First-principles data

r2SCAN run on rhombohedral AlBiTi2O6 (R3) finished: calculated energy band gap = 0.00 eV
HSE06@PBE run on rhombohedral GaInSSe (R3m), atomically thin sheet, layer number N = 1 finished: calculated energy band gap = 2.72 eV
PBE+D3(BJ) run on monoclinic GaCuSTe (Pm) finished: lattice parameter a = 6.483 Å, unit cell dimension b = 3.532 Å, c lattice constant = 8.387 Å, density ρ = 5.138 g/cm^3, mean distance to the closest neighbouring atom = 2.381 Å, cell angle beta (conventional cell) = 99.67 degrees
PBE run on monoclinic Fe2TeSO8F2 (C2) (remark: not the ground state; doubtful) finished: effective mass of electrons = 2.70 m_0
PBEsol run on orthorhombic PdSeS(100) slab (Pca21), thickness t = 11.7 Å finished: calculated energy band gap = 0.00 eV [measured: bulk PdSeS (PdS2 type): band gap = 0.65 eV]
GFN1-xTB (tight binding) run on trigonal PtTiS2Se2 (P-3m1), scandium incorporated on the titanium sublattice, 1 of 4 replaced (remark: doubtful: it relaxed to a cell whose proportions differ from the given one's by over 8%) finished: mean density of states in a window of roughly ±0.4 eV centred on EF = 0.864 states/eV per atom
PBEsol run on orthorhombic NaNO2(110) slab (Imm2), thickness t = 5.9 Å finished: CBM depth below vacuum = 2.98 eV
PET-OMAD-S (machine-learned potential) run on tetragonal Hf3Ge2 (P4/mbm), neutral hafnium self-interstitial, supercell size: 40 atoms, chemical potential limit: Ge-rich finished: E_f = 6.19 eV
rSCAN run on AlCl3 (C2/m), sheet, 1 layer finished: E_vac − E_VBM = 8.33 eV
r2SCAN run on diamond cubic Si (Fd-3m), neutral Si interstitial, 54-atom cell finished: largest displacement magnitude among host-lattice atoms = 0.082 Å
LDA run on tetragonal AuKCl4(100) slab (I4/mcm), thickness t = 10.6 Å finished: calculated smallest direct gap = 1.427 eV
HSE06@PBE run on scotlandite (PbSO3), (010) facet, thickness t = 5.3 Å finished: CBM depth below vacuum = 2.56 eV
r2SCAN run on rock-salt RbCl(001) slab (Fm-3m), thickness t = 13.4 Å finished: mean distance to the closest neighbouring atom = 3.281 Å, slab thickness d between the centres of the outermost atoms = 9.882 Å, minimum interatomic distance = 3.274 Å
PBE0@PBE run on trigonal CdMgS2(11-20) slab (P3m1), thickness t = 4.1 Å finished: calculated energy band gap = 4.64 eV
PBE+D3(BJ) run on CuPt-ordered AlInP2(11-20) slab, thickness t = 4.0 Å finished: E_vac − E_VBM = 5.76 eV
PBE run on triclinic Ga4Te3SSe2 (P1) finished: atomic volume = 29.5 Å^3/atom
RPBE run on PbBi (Fm-3m), (001) surface, 12.8 Å film (remark: doubtful) finished: mean density of states in a window of roughly ±0.2 eV centred on EF = 0.578 states/eV per atom
PBEsol run on hexagonal Re2C (P63/mmc), neutral vacancy on the rhenium sublattice, 24 atoms per supercell finished: mean density of states in a window of roughly ±0.4 eV centred on EF = 0.379 states/eV per atom
PBE run on Sc2BiAlO6 (R-3) finished: harmonic average of the effective mass of holes over crystal directions = 2.506 m_0, Voigt–Reuss–Hill shear modulus = 69.74 GPa, Hill Young's modulus EH = 179.3 GPa, stiffness matrix element C11 = 298.9 GPa, stiffness matrix element C12 = 118.7 GPa, stiffness matrix element C13 = 61.77 GPa
r2SCAN+SOC run on tetragonal NbTaC2 (P4/mmm) finished: alloy formation enthalpy from the Fm-3m parent compounds TaC and NbC = -2.533 meV atom⁻¹
r2SCAN run on monoclinic In2Al2P3Bi (Pm), neutral antisite bismuth on the indium sublattice (next to 1 Bi and 3 P), 32-atom supercell, elemental reference states finished: E_f = 1.93 eV
r2SCAN+D3(BJ) run on β-InSe, neutral vacancy on the selenium sublattice, 32 atoms per supercell finished: average outward displacement of the defect's nearest neighbors = -0.250 Å, largest displacement magnitude among host-lattice atoms = 0.254 Å
PBEsol run on rhombohedral YLu(10-10) slab (R-3m), thickness t = 6.0 Å finished: mean distance to the closest neighbouring atom = 3.238 Å, slab thickness d between the centres of the outermost atoms = 5.824 Å, minimum interatomic distance = 3.140 Å
PBEsol run on rhombohedral CdCaC2O6 (R-3), gallium incorporated on the carbon sublattice, 1 of 8 replaced finished: substitutional energy = 2.83 eV